Computed values

Q: What does DFT (LDA) give for Ga2AlPAs2 (space group P3m1)?
A: The hole mass (harmonic mean over directions) is 0.126 m_e.